{"formula": "kesterite Cu2BeSnSe4", "xc": "HSE06 with spin–orbit coupling", "electrical conductivity per relaxation time σ/τ of the undoped material at 600 K [×10¹⁸ per Ω m s]": 8e-05, "electrical conductivity per relaxation time σ/τ of the undoped material at 900 K [×10¹⁸ per Ω m s]": 0.0062}
{"formula": "BaHg2O2Cl2", "sg": "P4/mbm", "xc": "DFT-r2SCAN", "rms displacement of Cl along c at 298 K [angstrom]": 0.125, "rms vibrational amplitude of chlorine in a direction perpendicular to c at 298 K [angstrom]": 0.156}
{"formula": "Ca3Mg2Fe(CO3)6", "sg": "P-1", "xc": "r²SCAN+U and HSE06", "largest ω_LO among the polar modes [cm^-1]": 1587}
{"formula": "AgCdGaTe3", "sg": "Cm", "xc": "r²SCAN+rVV10", "remark": "may be too low, without LO-TO splitting", "upper limit of the phonon spectrum [cm^-1]": 231}